Calculated properties

Hf4NbVGe4 (hafnium niobium vanadium germanide) in P4/m was studied in optB88-vdW (remark: doubtful: it includes the strain energy of another functional's geometry), where its energy of mixing from Hf2NbGe2 and Hf2VGe2 in the P4/mbm structure equals 3.800 meV/atom.